Simulation summary

With VASP (PBE), we obtain for Sb in Si(001) (strain +0.5%, Δμ_H = −0.385 eV) a surface energy of 0.650 J/m², a clearing potential of -0.950 eV, a mean surface stress of 0.537 N/m, a distance to a phase boundary of 0.25 eV and a segregation energy of -1.38 eV. With our DFT code (r2SCAN), we obtain for Ge in Si(001) (strain −1%, Δμ_Sb = −0.37 eV) a surface energy of 0.707 J/m², a distance to a phase boundary of 0.68 eV and a segregation energy of -0.0590 eV.